monoclinic silver manganese gallium selenide Ag2MnGaSe4 (space group C2) by HSE06 => calculated bandgap energy 0.00 eV
orthorhombic intermetallic YAgAl (space group Pnma) by r2SCAN => calculated bandgap energy 0.00 eV